Simulation summary

PBE+D3 predicts that In2SeS in Pmn21 has a computed smallest direct gap of 1.569 eV.
DFT (r2SCAN) gives trigonal InBN₂ in P3m1, No. 156 a hole mass (harmonic mean over directions) of 0.421 m_e.
B3LYP predicts that wurtzite BAs in P63mc has a computed band gap of 2.54 eV. Experiment gives BAs (F-43m) a band gap of 1.8 eV (approximate value).
DFT (PBE) predicts that Nb2S3Se in P3m1 (remark: doubtful: it includes the strain energy of another functional's geometry) has a formation energy of -1.04 eV/atom.
DFT (PBE) gives YPd3N2I2 in Cc a lattice constant a of 11.08 Å, a lattice constant b of 11.55 Å, a lattice constant c of 5.925 Å, a density of 6.170 g/cm³, a mean distance to the nearest neighbour of 2.207 Å and a β of the conventional cell of 101.6 °.
revPBE gives orthorhombic InFe₂ in Cmmm, No. 65 (remark: not the ground state) a magnetic moment of 0.00 μB/atom.
r²SCAN+rVV10 predicts that hexagonal Mo₃WS₈ in P-6m2, No. 187 ((0001) biaxial strain, ε∥ = +2%, ε⊥ = 0) has a computed smallest direct gap of 1.469 eV.
GLLB-SC gives monoclinic ZnCd₃Se₄ in Cm, No. 8 an electron effective mass of 0.10 m_e.
DFT (PBEsol) gives hexagonal Fe₂BaS₄ in P6₃22, No. 182 a largest spin moment on one atom of 2.701 μB.
GLLB-SC predicts that tetragonal Li₃PS₄ (lithium orthothiophosphate) in I-42m, No. 121 (remark: doubtful) has a hole mass (harmonic mean over directions) of 1.585 m_e.
DFT (r2SCAN) gives rhombohedral InNi₂Ti₂P in R3m, No. 160 (remark: doubtful: the gap is so narrow that the bands may be inverted) a hole mass (harmonic mean over directions) of 0.666 m_e.
LDA (VWN) predicts that trigonal ZnMgSSe in P3m1, No. 156 (uniaxial strain ε = -0.8% along [0001]) has a computed band gap of 1.76 eV.
AM05 gives MnPd2Sb in P4/mmm (no spin) (remark: doubtful: it includes the strain energy of another functional's geometry) an energy relative to the ferromagnetic start of 929.4 meV per Mn atom.
PET-MAD-S 1.6 (machine-learned potential) gives rhombohedral AlB₄As₅ in R3m, No. 160 a volume of 15.3 Å³/atom.
DFT (PBE) predicts that hexagonal RuTiC in P-62m, No. 189 has a computed band gap of 0.00 eV.
r²SCAN+rVV10 predicts that trigonal SnSTe in P3m1, No. 156 (pressure: 2 GPa) has a density of states within about 0.4 eV of the Fermi level of 0.323 states/eV per atom.
DFT-LDA predicts that rhombohedral AlGa₂InO₆ in R3, No. 146 (remark: without LO-TO splitting) has a highest zone-center phonon of 683 cm-1.
DFT (PBE) predicts that CoAg in P4/nmm has a density of states within about 0.2 eV of the Fermi level of 0.772 states/eV per atom, a mean Fermi velocity of 3.653 10⁵ m/s, a spin polarisation near the Fermi level of -56.40 %, a shear modulus (Hill average) of 43.63 GPa, a Young's modulus (Hill average) of 116.6 GPa and an elastic constant C11 of 170.8 GPa.
DFT (PBE) predicts that CdZnO2 in P3m1 (-2.25% biaxial strain in the (0001) plane) has a computed band gap of 0.00 eV.
DFT (PBE) gives orthorhombic Ti₂LuNaO₆ in Amm2, No. 38 (pressure: 2.5 GPa) a volume of 11.6 Å³/atom.
PET-MAD-S 1.6+D3(BJ) (machine-learned potential) gives WCrS2Se2 in P3m1 (-3% biaxial strain in the (0001) plane) a volume of 17.7 Å³/atom.
PET-OMat-S (machine-learned potential) predicts that rhombohedral MoTiN₂ in R-3m, No. 166 (remark: without LO-TO splitting) has a highest zone-center phonon of 525 cm-1.
PBE0@PBE predicts that tetragonal Cs₂BrCl in P4/mmm, No. 123 has a computed smallest direct gap of 6.825 eV.
DFT (PBEsol) predicts that monoclinic Si₂GeO₆ in C2, No. 5 has a lattice constant a of 8.657 Å, a lattice constant b of 4.922 Å, a lattice constant c of 5.522 Å, a density of 3.174 g/cm³, a mean distance to the nearest neighbour of 1.650 Å and a β of the conventional cell of 90.65 °.
PET-MAD-S 1.6+D3(BJ) (machine-learned potential) gives 4H-zinc(II) sulfide in P6₃mc, No. 186 ((0001) biaxial strain, ε = -1.5%) an energy relative to the unstrained cell of 4.300 meV/atom and a mean in-plane stress, positive in tension of -2.431 GPa.
rSCAN predicts that monoclinic V₃TiO₈ in P2/m, No. 10 (pressure: 5 GPa) has a magnetic moment of 0.25 μB/atom.
DFT (PBE) gives CrFeAs2 in P-3m1 a lattice constant a of 3.643 Å, a lattice constant c of 5.234 Å, a density of 7.112 g/cm³, a mean distance to the nearest neighbour of 2.448 Å, a shortest distance from As to its first shell of neighbours of 2.416 Å and a longest distance from As to its first shell of neighbours of 2.542 Å.
DFT (PBE) gives an atomically thin sheet of BiSb₅Te₉ (uniaxial ΔL/L0 = +1% along the in-plane direction orthogonal to a shortest lattice vector) a lattice constant a of 4.319 Å, a lattice constant b of 22.77 Å, a mean distance to the nearest neighbour of 3.056 Å, a height between the outermost atoms of 7.462 Å, a shortest distance from Sb to its first shell of neighbours of 3.004 Å and a longest distance from Sb to its first shell of neighbours of 3.237 Å.
DFT (r2SCAN) predicts that rhombohedral SnGe in R-3m, No. 166 has a density of states within about 0.2 eV of the Fermi level of 0.137 states/eV per atom.
DFT (r2SCAN) gives zinc-blende CdSe in F-43m (+2.25% shear strain between [001] and [110]) a mean distance to the nearest neighbour of 2.649 Å, a shortest distance from Cd to its first shell of neighbours of 2.649 Å and a longest distance from Cd to its first shell of neighbours of 2.657 Å.
PBE+U gives orthorhombic GaCoBa₂O₅ in Ima2, No. 46 a magnetic moment of 0.36 μB/atom.
DFT (r2SCAN) gives ScZn2 in P6/mmm (at 3 GPa) a lattice constant a of 4.273 Å, a lattice constant c of 3.138 Å, a density of 5.881 g/cm³, a mean distance to the nearest neighbour of 2.619 Å and a mean distance from the Zn site to its 11 nearest neighbours of 2.838 Å.